First-principles data

r2SCAN+rVV10 gives CoCp2 adsorbed on bare RuAl(110) (coverage 1.00 per nm², intact) (remark: partly dissociated, with a bond stretched by over 18%; at best metastable, as a reacted form is lower in r2SCAN+rVV10) a largest C-C bond length change, adsorbed minus free molecule of 0.097 Å.
r2SCAN+rVV10 gives phenol adsorbed on bare Si(100), with buckled dimers (p(2×2)) (coverage 0.85 per nm², intact) a largest C-C bond length change, adsorbed minus free molecule of 0.186 Å and a largest C-H bond length change, adsorbed minus free molecule of 0.011 Å.